First-principles data

Formula, System, Theory, Remark, Lower limit of log10 of the uptake rate on TiN(100) over that on Si₃N₄ at 350 °C, "Upper estimate of the log10 relative uptake rate, TiN (100) versus Si₃N₄, at 350 °C"
bare TiN(100) versus amorphous Si3N4 with 4.3 NH2 and 4.3 NH per nm², "initial uptake of RuO4 after the inhibitor isopropanol (100 Pa; a full layer wherever it stays), precursor at 10 Pa", transition-state theory on rev-vdW-DF2//r2SCAN+rVV10 (no better than guessing on published processes), "this method missed its lab check on sticking probabilities; first steps on ideal surfaces, not a film's selectivity; one patch of a glass that a learned potential made; the limits are for a further step that takes 1 s or no time; the slab has a lower form; this approach missed its lab check on selectivity; uptake on Si3N4 is rough; uptake on TiN(100) is rough", 7.8, 10.1